Calculations on Mg2Cd2CoCu3 in P4/mmm (2 + 2 superlattice) with LDA (remark: doubtful: differences from other cells or methods may come from unequal k-meshes, smearings or other settings) yield a largest local spin magnetic moment μ_spin of 0.655 μB.

Calculations on a sheet of Te2As2S (two layers, parallel, Te over Te) with v2-sregTM yield an IP of 4.83 eV.